Computed values

HSE run on 4H-Ag (space group P63/mmc) finished: density of states within about 0.2 eV of the Fermi level = 0.239 states/eV per atom, mean Fermi velocity = 15.85 10⁵ m/s
r²SCAN+D3(BJ) run on Ca2W2N5 (space group No. 12), (001) face, t_film = 11.4 Å finished: density of states within about 0.2 eV of the Fermi level = 0.247 states/eV per atom
GGA-PBEsol run on ZrCo4P2 (space group No. 136), (001) face, t_film = 7.0 Å finished: density of states within about 0.2 eV of the Fermi level = 1.234 states/eV per atom, spin polarisation near the Fermi level = -34.55 %, largest spin moment on one atom = 1.012 μB
BEEF-vdW run on BaPtGe3 (space group No. 107), (100) face, t_film = 4.6 Å finished: density of states within about 0.2 eV of the Fermi level = 0.681 states/eV per atom
r²SCAN+D3(BJ)-ATM run on Ta2Pd (space group No. 129), (001) face, t_film = 9.3 Å finished: density of states within about 0.2 eV of the Fermi level = 1.067 states/eV per atom
GGA-PBEsol run on InSn2, (001) film, about 7 Å thick, with Pb for the outermost Sn (remark: doubtful) finished: density of states within about 0.2 eV of the Fermi level = 0.576 states/eV per atom
optB88-vdW run on MgLa2IrO6, (010) slab, roughly 8 angstroms thick finished: density of states within about 0.2 eV of the Fermi level = 0.386 states/eV per atom, spin polarisation near the Fermi level = -65.19 %, largest spin moment on one atom = 0.551 μB
vdW-DF-cx run on ScNiSn (space group No. 216), (110) face, t_film = 6.5 Å finished: density of states within about 0.2 eV of the Fermi level = 0.991 states/eV per atom
r²SCAN+rVV10 run on Ca4Mg (space group No. 87) finished: density of states within about 0.2 eV of the Fermi level = 1.076 states/eV per atom
HSE run on Pd8Au2Te (space group C2/m), (100) surface, 13.7 Å film finished: density of states within about 0.2 eV of the Fermi level = 0.480 states/eV per atom
r²SCAN run on BaPdInSn2 (space group No. 107), (100) face, t_film = 4.8 Å (remark: doubtful) finished: density of states within about 0.2 eV of the Fermi level = 0.458 states/eV per atom
GGA-PBEsol run on MgLaPd (space group No. 189), (10-10) face, t_film = 6.6 Å finished: density of states within about 0.2 eV of the Fermi level = 0.864 states/eV per atom
GGA-PBEsol run on CrIr2Pd (space group No. 166), (11-20) face, t_film = 8.0 Å finished: density of states within about 0.2 eV of the Fermi level = 0.980 states/eV per atom
N12 run on Y2ScAu2 (space group No. 127), (101) face, t_film = 11.8 Å finished: density of states within about 0.2 eV of the Fermi level = 1.388 states/eV per atom
mBEEF run on Ti4Al (space group Imma), (100) surface, 8.8 Å film finished: density of states within about 0.2 eV of the Fermi level = 1.573 states/eV per atom
r²SCAN run on Ru4Co, (0001) film, about 11 Å thick ({111} on the underlying cubic axes) finished: density of states within about 0.2 eV of the Fermi level = 1.250 states/eV per atom, spin polarisation near the Fermi level = 4.34 %, largest spin moment on one atom = 1.924 μB